Computed values

An isolated sheet of Sn2SSe was studied in HSE06 hybrid DFT, where its EA equals 3.09 eV.
An isolated sheet of GeBi2STe3 was studied in r2SCAN meta-GGA (remark: doubtful), where its EA equals 4.84 eV.
An isolated sheet of Ga6Te3Se2S (+1.5% uniaxial strain along the shortest lattice vector) was studied in DFT (PBE) (remark: doubtful), where its EA equals 4.50 eV.
An isolated sheet of Pb2NBr was studied in DFT (PBEsol), where its EA equals 4.77 eV.
An isolated sheet of HfSSe was studied in DFT-LDA, where its EA equals 5.35 eV.
An isolated sheet of BiSbTe3 (under an in-plane biaxial strain of -1%) was studied in PBE0@PBE (remark: doubtful), where its EA equals 3.65 eV.
A sheet of InTe (-1% biaxial strain in its plane) was studied in PW91, where its EA equals 3.95 eV.
Within HSE06@PBE, a sheet of In2TeSe (+2% biaxial strain in its plane) (remark: doubtful) is found to have an EA of 4.34 eV.